HfSnPtSe<sub>6</sub> (R3, No. 146) ((0001) plane strained biaxially by +2.4%, remaining dimensions unchanged) was studied in rVV10 (remark: without LO-TO splitting), where its ω<sub>max</sub>(Γ) equals 199 cm⁻¹.
Within PBEsol, AgCdVSO<sub>3</sub> (P1, No. 1) (remark: without LO-TO splitting) is found to have an ω<sub>max</sub>(Γ) of 818 cm⁻¹.
Within PBEsol, NiZrO<sub>3</sub> (R-3, No. 148) (remark: without LO-TO splitting) is found to have an ω<sub>max</sub>(Γ) of 638 cm⁻¹.
V<sub>2</sub>MoRh (P4/mmm, No. 123) was studied in MACE-MPA-0 (machine-learned potential) (remark: without LO-TO splitting), where its ω<sub>max</sub>(Γ) equals 248 cm⁻¹.
In<sub>5</sub>AlAs<sub>3</sub>Bi<sub>3</sub> (P3m1, No. 156) (-3% [11-20] uniaxial strain) was studied in PBEsol (remark: without LO-TO splitting), where its ω<sub>max</sub>(Γ) equals 335 cm⁻¹.
Within PET-OMat-S (machine-learned potential), Cu<sub>2</sub>SnSiO<sub>6</sub> (Pmm2, No. 25) (+0.75% shear deformation between [100] and [010]) (remark: not the ground state; without LO-TO splitting) is found to have an ω<sub>max</sub>(Γ) of 893 cm⁻¹.
Zr5TiSn2 (I4/mmm) was studied in PBEsol (remark: without LO-TO splitting), where its ω<sub>max</sub>(Γ) equals 212 cm⁻¹.
ScRu<sub>2</sub>RhB<sub>2</sub> (Cmmm, No. 65) was studied in PBEsol (remark: without LO-TO splitting), where its ω<sub>max</sub>(Γ) equals 676 cm⁻¹.
Zn3STe2 (P63mc) was studied in Stillinger-Weber (force field) (remark: without LO-TO splitting), where its ω<sub>max</sub>(Γ) equals 409 cm⁻¹.
Within SevenNet-0 (machine-learned potential), Eu<sub>2</sub>Cu<sub>2</sub>SiGe (P-6m2, No. 187) (remark: without LO-TO splitting) is found to have an ω<sub>max</sub>(Γ) of 266 cm⁻¹.
Within PBEsol, Hf<sub>4</sub>Al<sub>2</sub>CN (P-3m1, No. 164) (remark: without LO-TO splitting) is found to have an ω<sub>max</sub>(Γ) of 616 cm⁻¹.
Zn<sub>4</sub>SeS<sub>3</sub>F<sub>4</sub> (P1, No. 1) was studied in r²SCAN (remark: without LO-TO splitting), where its ω<sub>max</sub>(Γ) equals 521 cm⁻¹.